Relaxed structures from a DFT study of interstitial B at the Σ9 (221)[1-10] symmetric tilt grain boundary in CsCl-type NiAl; one B atom per 0.25 nm² of boundary, pulled along its normal at 0 K with the lateral lattice held, 56-site bicrystal 4.0 Å across at its narrowest with boundaries 14 Å apart

They can include metastable forms, forms that only their symmetry keeps from distorting, and reference structures, such as a clean host or a free molecule. Many lattices were held, and may come from another functional. Learned potentials proposed many of the starting structures, and made any amorphous part.

A periodic cell (28 Al, 2 B and 28 Ni atoms), relaxed in RPBE with the lattice held, which leaves a tensile stress of 14.9 GPa along z:
58
Lattice="4.1241 0 0 2.062 6.1861 0 0 0 32.4718" pbc="T T T"
Al 3.928 3.905 0.092
Ni 3.96 6.174 1.148
Ni 3.904 1.744 1.24
Al 1.793 2.21 2.565
Al 1.956 5.838 2.722
Ni 3.585 3.86 3.075
Ni 4.266 1.709 4.621
B 2.596 3.06 4.645
Al 2.231 0.316 5.12
Ni 2.263 5.046 5.108
Al 4.351 3.835 6.121
Ni 2.276 2.416 6.556
Al 4.328 0.975 7.155
Ni 4.324 5.843 7.834
Al 2.269 4.455 8.261
Ni 4.336 3.098 8.663
Al 2.257 1.752 9.31
Ni 0.184 0.356 9.769
Al 4.311 5.109 10.314
Ni 2.243 3.806 10.961
Al 4.308 2.378 11.366
Ni 2.247 0.915 11.78
Ni 4.305 4.484 12.838
Al 2.242 6.016 12.885
Al 2.242 3.001 13.373
Ni 2.238 0.477 14.461
Ni 4.304 2.184 14.452
Al 4.305 4.339 15.642
Al 0.17 0.209 15.941
Al 2.248 2.279 16.328
Ni 2.216 0.011 17.383
Ni 2.271 4.441 17.474
Al 4.383 3.977 18.802
Al 4.22 0.347 18.957
Ni 2.59 2.325 19.309
B 3.579 3.124 20.88
Ni 1.909 4.475 20.857
Ni 3.913 1.138 21.341
Al 3.943 5.868 21.356
Al 1.825 2.349 22.356
Ni 3.899 3.768 22.791
Al 1.846 5.209 23.392
Ni 1.85 0.341 24.071
Al 3.905 1.73 24.497
Ni 1.838 3.087 24.899
Al 3.917 4.433 25.546
Ni 5.992 5.828 26.006
Al 1.865 1.076 26.551
Ni 3.932 2.378 27.196
Al 1.867 3.805 27.601
Ni 3.928 5.27 28.016
Al 3.932 0.168 29.122
Ni 1.871 1.7 29.075
Al 3.933 3.186 29.609
Ni 1.872 4 30.688
Ni 3.938 5.708 30.698
Al 1.871 1.845 31.878
Al 6.006 5.975 32.177

A periodic cell (28 Al, 2 B and 28 Ni atoms), relaxed in RPBE with the lattice held, which leaves a tensile stress of 13.4 GPa along z:
58
Lattice="4.1241 0 0 2.062 6.1861 0 0 0 33.3189" pbc="T T T"
Al 3.666 3.559 0.016
Ni 3.679 5.848 1.033
Ni 3.649 1.36 1.073
Al 1.537 1.936 2.484
Al 5.739 5.293 2.454
Ni 3.51 3.42 2.876
B 2.672 2.546 4.561
Ni 1.828 4.374 4.698
Ni 4.687 2.102 4.995
Al 2.773 0.372 5.405
Ni 2.548 2.542 6.669
Al 4.52 4.105 6.661
Al 0.477 1.371 7.6
Ni 2.512 0.018 8.215
Al 2.512 4.807 8.644
Ni 4.576 3.513 9.213
Al 2.515 2.122 9.666
Ni 0.45 0.749 10.161
Al 4.58 5.523 10.719
Ni 2.523 4.179 11.28
Al 4.587 2.762 11.766
Ni 2.527 1.318 12.152
Al 0.463 0.193 13.19
Ni 4.591 4.862 13.196
Al 2.523 3.41 13.729
Ni 4.584 2.549 14.741
Ni 2.519 0.858 14.777
Al 4.584 4.696 15.937
Al 0.457 0.566 16.202
Al 2.525 2.629 16.674
Ni 2.512 0.34 17.688
Ni 2.541 4.828 17.73
Al 0.452 0.895 19.109
Al 4.652 4.252 19.143
Ni 2.679 2.77 19.538
B 3.518 3.646 21.222
Ni 4.376 1.824 21.347
Ni 1.504 4.091 21.656
Al 3.417 5.822 22.064
Al 1.668 2.088 23.323
Ni 3.642 3.65 23.329
Al 5.713 4.822 24.259
Ni 3.678 6.175 24.875
Al 3.678 1.385 25.306
Ni 1.614 2.68 25.872
Al 3.675 4.071 26.326
Ni 5.74 5.443 26.82
Al 1.609 0.67 27.379
Ni 3.667 2.013 27.941
Al 1.603 3.43 28.427
Ni 3.663 4.874 28.812
Ni 1.599 1.328 29.857
Al 5.727 5.997 29.853
Al 3.667 2.781 30.389
Ni 1.606 3.639 31.404
Ni 3.671 5.331 31.438
Al 1.606 1.492 32.599
Al 5.734 5.622 32.865

A periodic cell (28 Al, 2 B and 28 Ni atoms), relaxed in RPBE with the lattice held, which leaves a tensile stress of 15.1 GPa along z:
58
Lattice="4.1241 0 0 2.062 6.1861 0 0 0 34.166" pbc="T T T"
Ni 3.632 5.797 1.029
Ni 3.601 1.316 1.084
Al 1.484 1.884 2.541
Al 5.696 5.224 2.472
Ni 3.458 3.341 2.961
B 2.663 2.515 4.677
Ni 1.743 4.318 4.753
Ni 4.677 2.088 5.139
Al 2.813 0.34 5.569
Ni 2.571 2.517 6.778
Al 4.587 4.094 6.88
Al 0.504 1.387 7.815
Ni 2.547 0.019 8.456
Al 2.553 4.819 8.911
Ni 4.619 3.524 9.475
Al 2.556 2.13 9.942
Ni 0.49 0.773 10.388
Al 4.621 5.539 10.997
Ni 2.565 4.182 11.568
Al 4.628 2.773 12.052
Ni 2.568 1.321 12.459
Ni 4.631 4.892 13.506
Al 0.504 0.237 13.578
Al 2.565 3.415 14.041
Ni 2.562 0.896 15.138
Ni 4.627 2.605 15.143
Al 4.628 4.75 16.336
Al 0.5 0.622 16.611
Al 2.567 2.691 17.041
Ni 2.555 0.399 18.111
Ni 2.585 4.88 18.166
Al 0.49 0.972 19.554
Al 4.702 4.312 19.624
Ni 2.727 2.856 20.044
Ni 4.446 1.88 21.835
B 3.522 3.681 21.761
Ni 1.509 4.109 22.222
Al 3.373 5.857 22.652
Ni 3.616 3.679 23.861
Al 1.599 2.103 23.964
Al 5.684 4.811 24.899
Ni 3.641 6.179 25.541
Al 3.633 1.379 25.995
Ni 1.567 2.674 26.56
Al 3.631 4.068 27.026
Ni 5.696 5.424 27.471
Al 1.566 0.658 28.081
Ni 3.622 2.016 28.652
Al 1.558 3.424 29.136
Ni 3.618 4.875 29.544
Ni 1.556 1.304 30.59
Al 5.682 5.96 30.662
Al 3.622 2.781 31.125
Ni 1.56 3.591 32.227
Ni 3.624 5.301 32.222
Al 1.559 1.446 33.42
Al 5.686 5.575 33.695
Al 3.618 3.505 34.126

A periodic cell (28 Al, 2 B and 28 Ni atoms), relaxed in RPBE with the lattice held, which leaves a tensile stress of 16.3 GPa along z:
58
Lattice="4.1241 0 0 2.062 6.1861 0 0 0 35.0131" pbc="T T T"
Ni 3.601 5.74 1.02
Ni 3.567 1.274 1.089
Al 5.677 5.155 2.49
Al 1.448 1.849 2.559
Ni 3.418 3.268 3.077
B 2.676 2.517 4.832
Ni 1.691 4.293 4.838
Ni 4.68 2.095 5.313
Al 2.861 0.334 5.767
Ni 2.593 2.518 6.925
Al 4.644 4.1 7.097
Al 0.533 1.408 8.042
Ni 2.583 0.023 8.7
Al 2.593 4.83 9.17
Ni 4.66 3.536 9.74
Al 2.594 2.14 10.223
Ni 0.531 0.793 10.611
Al 4.659 5.558 11.274
Ni 2.603 4.184 11.852
Al 4.666 2.785 12.334
Ni 2.605 1.331 12.77
Ni 4.667 4.927 13.808
Al 0.541 0.286 13.965
Al 2.603 3.427 14.35
Ni 2.599 0.929 15.501
Ni 4.664 2.659 15.531
Al 4.662 4.8 16.74
Al 0.534 0.675 17.018
Al 2.603 2.754 17.385
Ni 2.589 0.461 18.528
Ni 2.624 4.927 18.596
Al 0.513 1.044 19.999
Al 4.743 4.353 20.07
Ni 2.773 2.934 20.582
Ni 4.5 1.909 22.345
B 3.517 3.686 22.335
Ni 1.512 4.107 22.815
Al 3.333 5.869 23.269
Ni 3.599 3.687 24.429
Al 1.549 2.103 24.602
Al 5.66 4.793 25.547
Ni 3.609 6.178 26.205
Al 3.599 1.371 26.677
Ni 1.533 2.665 27.247
Al 3.598 4.062 27.728
Ni 5.662 5.409 28.117
Al 1.532 0.643 28.779
Ni 3.589 2.019 29.356
Al 1.526 3.417 29.839
Ni 3.587 4.87 30.275
Ni 1.524 1.274 31.313
Al 5.65 5.915 31.47
Al 3.588 2.774 31.856
Ni 1.527 3.542 33.037
Ni 3.593 5.272 33.007
Al 1.528 1.4 34.246
Al 5.656 5.526 34.523
Al 3.587 3.447 34.889

A periodic cell (28 Al, 2 B and 28 Ni atoms), relaxed in RPBE with the lattice held, which leaves a tensile stress of 14.9 GPa along z:
58
Lattice="4.1241 0 0 2.062 6.1861 0 0 0 35.4366" pbc="T T T"
Ni 3.504 5.519 0.797
Ni 3.466 1.052 0.872
Al 1.374 1.779 2.026
Al 5.602 5.012 2.391
Ni 3.095 3.17 3.254
Ni 1.697 4.556 4.989
B 2.739 2.872 5.26
Ni 4.722 2.449 5.761
Al 2.946 0.683 6.168
Al 4.722 4.426 7.34
Ni 2.657 2.88 7.357
Al 0.625 1.675 8.315
Ni 2.682 0.303 8.918
Al 2.691 5.092 9.37
Ni 4.763 3.783 9.91
Al 2.699 2.405 10.431
Ni 0.641 1.037 10.862
Al 4.768 5.803 11.461
Ni 2.713 4.463 12.046
Al 4.776 3.046 12.512
Ni 2.713 1.59 12.931
Ni 4.78 5.164 13.981
Al 0.654 0.512 14.062
Al 2.718 3.679 14.493
Ni 2.716 1.159 15.617
Ni 4.781 2.871 15.609
Al 4.781 5.036 16.778
Al 0.651 0.907 17.123
Al 2.724 2.98 17.432
Ni 2.704 0.669 18.59
Ni 2.751 5.129 18.658
Al 4.849 4.413 19.827
Al 0.605 1.179 20.154
Ni 3.021 3.037 20.887
Ni 4.418 1.671 22.683
B 3.407 3.385 22.872
Ni 1.43 3.79 23.37
Al 3.196 5.565 23.792
Al 1.447 1.808 24.983
Ni 3.505 3.362 24.961
Al 5.544 4.536 25.952
Ni 3.489 5.91 26.552
Al 3.485 1.113 27.012
Ni 1.417 2.417 27.561
Al 3.48 3.803 28.064
Ni 5.54 5.165 28.499
Al 1.416 0.397 29.101
Ni 3.475 1.743 29.677
Al 1.414 3.155 30.152
Ni 3.478 4.612 30.572
Ni 1.415 1.032 31.621
Al 5.541 5.682 31.708
Al 3.478 2.52 32.126
Ni 1.417 3.315 33.252
Ni 3.485 5.033 33.262
Al 1.425 1.15 34.421
Al 5.554 5.272 34.773
Al 3.483 3.197 35.056

A periodic cell (28 Al, 2 B and 28 Ni atoms), relaxed in RPBE with the lattice held, which leaves a tensile stress of 15.0 GPa along z:
58
Lattice="4.1241 0 0 2.062 6.1861 0 0 0 35.2248" pbc="T T T"
Ni 3.461 5.549 0.893
Ni 3.41 1.091 0.955
Al 1.312 1.795 2.144
Al 5.559 5.033 2.441
Ni 3.202 3.169 3.097
Ni 1.823 4.522 4.932
B 2.817 2.789 5.074
Ni 4.794 2.393 5.565
Al 3.037 0.609 5.999
Ni 2.72 2.809 7.158
Al 4.776 4.37 7.21
Al 0.681 1.653 8.172
Ni 2.736 0.277 8.775
Al 2.741 5.075 9.238
Ni 4.81 3.774 9.796
Al 2.747 2.385 10.286
Ni 0.688 1.025 10.725
Al 4.813 5.793 11.328
Ni 2.756 4.442 11.901
Al 4.818 3.031 12.381
Ni 2.754 1.575 12.798
Ni 4.819 5.154 13.848
Al 0.692 0.505 13.936
Al 2.756 3.668 14.358
Ni 2.75 1.153 15.488
Ni 4.818 2.869 15.483
Al 4.813 5.033 16.654
Al 0.682 0.905 16.996
Al 2.756 2.979 17.302
Ni 2.732 0.669 18.464
Ni 2.779 5.128 18.532
Al 4.876 4.417 19.706
Al 0.629 1.186 20.031
Ni 3.034 3.045 20.759
Ni 4.413 1.676 22.56
B 3.398 3.389 22.75
Ni 1.419 3.797 23.248
Al 3.185 5.573 23.671
Ni 3.489 3.371 24.839
Al 1.43 1.819 24.867
Al 5.524 4.548 25.832
Ni 3.469 5.923 26.438
Al 3.462 1.129 26.895
Ni 1.393 2.433 27.446
Al 3.455 3.817 27.949
Ni 5.514 5.182 28.385
Al 1.388 0.414 28.984
Ni 3.444 1.76 29.566
Al 1.381 3.174 30.038
Ni 3.444 4.63 30.454
Ni 1.379 1.057 31.504
Al 5.505 5.708 31.584
Al 3.441 2.54 32.019
Ni 1.379 3.348 33.136
Ni 3.445 5.059 33.14
Al 1.382 1.184 34.307
Al 5.512 5.315 34.645
Al 3.438 3.244 34.972
